Calculated properties

1. PdNiGe2 [Pmc21], (010) surface, 18.0 Å film: PBEsol electronic DOS in a window of about ±0.2 eV centered on the Fermi energy 0.415 states/eV per atom
2. Ge3Sn2 [C2/m]: vdW-DF-C09 (remark: doubtful) electronic DOS in a window of about ±0.2 eV centered on the Fermi energy 0.063 states/eV per atom
3. AlHf, slab model of the (11-20) surface, thickness ~8 Å, Lu replacing the outermost Al atoms: PBE (remark: doubtful) electronic DOS in a window of about ±0.2 eV centered on the Fermi energy 1.020 states/eV per atom
4. MoSi4W, slab model of the (100) surface, ~8 Å thick ({001} of the parent tetragonal lattice), outermost Si replaced by Al: PBE electronic DOS in a window of about ±0.2 eV centered on the Fermi energy 0.769 states/eV per atom
5. alpha-tungsten disilicide (1 0 0), thickness t = 4.8 Å: WC electronic DOS in a window of about ±0.2 eV centered on the Fermi energy 0.864 states/eV per atom
6. WC-type VN [P-6m2], (11-20) surface, 5.5 Å film: PBE electronic DOS in a window of about ±0.2 eV centered on the Fermi energy 0.803 states/eV per atom
7. B2 CoAl [Pm-3m], (110) surface, 6.0 Å film: PBEsol electronic DOS in a window of about ±0.2 eV centered on the Fermi energy 0.910 states/eV per atom
8. Cu3Sn, slab model of the (0001) surface, thickness ~9 Å, Au replacing the outermost Sn atoms: r2SCAN+D3(BJ) (remark: doubtful) electronic DOS in a window of about ±0.2 eV centered on the Fermi energy 0.260 states/eV per atom
9. AuCu2Sn (0 0 1) [Cmcm], thickness t = 8.8 Å: PBEsol electronic DOS in a window of about ±0.2 eV centered on the Fermi energy 0.313 states/eV per atom
10. Ca2CuO2Cl2 [I4/mmm]: PBE electronic DOS in a window of about ±0.2 eV centered on the Fermi energy 0.135 states/eV per atom
11. potassium (1 1 1) [Im-3m], thickness t = 13.6 Å: PBE electronic DOS in a window of about ±0.2 eV centered on the Fermi energy 0.928 states/eV per atom
12. HfSe4Ta [P2/m], 2D form, 2-layer slab: r2SCAN+D3(BJ)-ATM (remark: doubtful) electronic DOS in a window of about ±0.2 eV centered on the Fermi energy 0.379 states/eV per atom
13. MoSi2-type AlAu2 [I4/mmm], (001) surface, 4.4 Å film: PBEsol (remark: doubtful) electronic DOS in a window of about ±0.2 eV centered on the Fermi energy 0.369 states/eV per atom
14. NiPtSi2 (1 1 0) [P4mm], thickness t = 6.9 Å: LDA (remark: doubtful) electronic DOS in a window of about ±0.2 eV centered on the Fermi energy 0.247 states/eV per atom
15. hexagonal GST124 (10-11), thickness t = 7.5 Å: r2SCAN (remark: doubtful) electronic DOS in a window of about ±0.2 eV centered on the Fermi energy 0.555 states/eV per atom
16. Sc2SeTe2 [R-3m], 2D form, 3-layer slab: PBE+D3(BJ) electronic DOS in a window of about ±0.2 eV centered on the Fermi energy 0.113 states/eV per atom
17. Pt8Ti (0 0 1) [I4/mmm], thickness t = 5.9 Å: PBE (remark: doubtful) electronic DOS in a window of about ±0.2 eV centered on the Fermi energy 0.974 states/eV per atom
18. GePt2Si (1 0 0) [Pmn21], thickness t = 7.3 Å: PBEsol electronic DOS in a window of about ±0.2 eV centered on the Fermi energy 0.400 states/eV per atom
19. CCr3N3Ta (11-20) [P3m1], thickness t = 6.9 Å: PBE (remark: doubtful) electronic DOS in a window of about ±0.2 eV centered on the Fermi energy 0.684 states/eV per atom
20. AlAsNi2 (0 1 0) [Pmc21], thickness t = 16.7 Å: PBEsol electronic DOS in a window of about ±0.2 eV centered on the Fermi energy 0.442 states/eV per atom
21. Pb2PdSn2 (1 0 0) [P2/c], thickness t = 6.0 Å: PBE (remark: doubtful) electronic DOS in a window of about ±0.2 eV centered on the Fermi energy 0.403 states/eV per atom
22. MnP-type PdSi [Pnma], (001) surface, 12.2 Å film: PBEsol electronic DOS in a window of about ±0.2 eV centered on the Fermi energy 0.400 states/eV per atom
23. hexagonal molybdenum phosphide: WC electronic DOS in a window of about ±0.2 eV centered on the Fermi energy 0.377 states/eV per atom, ⟨v_F⟩ 6.404 10⁵ m/s
24. Ru3NiPt2Al6 [Cmmm], (010) surface, 12.8 Å film: PBEsol (remark: doubtful) electronic DOS in a window of about ±0.2 eV centered on the Fermi energy 0.379 states/eV per atom
25. Li2MgTl [Fm-3m]: PBE electronic DOS in a window of about ±0.2 eV centered on the Fermi energy 0.303 states/eV per atom, ⟨v_F⟩ 10.23 10⁵ m/s
26. γ′-Co3Ta (1 1 1), thickness t = 8.4 Å: PBE electronic DOS in a window of about ±0.2 eV centered on the Fermi energy 1.640 states/eV per atom
27. SeTeZr [P3m1], 2D form, 3-layer slab: PBE+SOC electronic DOS in a window of about ±0.2 eV centered on the Fermi energy 0.267 states/eV per atom
28. B4Fe2Mo (0 0 1) [Immm], thickness t = 6.2 Å: r2SCAN electronic DOS in a window of about ±0.2 eV centered on the Fermi energy 0.314 states/eV per atom, near-E_F spin polarization -25.43 %, largest local spin magnetic moment μ_spin 1.983 Bohr magnetons
29. MoN2Ti3 (0 1 0) [Imm2], thickness t = 4.2 Å: PBEsol electronic DOS in a window of about ±0.2 eV centered on the Fermi energy 0.941 states/eV per atom
30. anti-CdI2-type dititanium oxide (10-10), thickness t = 12.9 Å: PBE electronic DOS in a window of about ±0.2 eV centered on the Fermi energy 1.046 states/eV per atom
31. MoCoNiCu [I-4m2], (100) surface, 5.4 Å film: PBE electronic DOS in a window of about ±0.2 eV centered on the Fermi energy 1.358 states/eV per atom
32. Al3CuNi2 (0 1 0) [Cmmm], thickness t = 6.1 Å: PBEsol electronic DOS in a window of about ±0.2 eV centered on the Fermi energy 0.476 states/eV per atom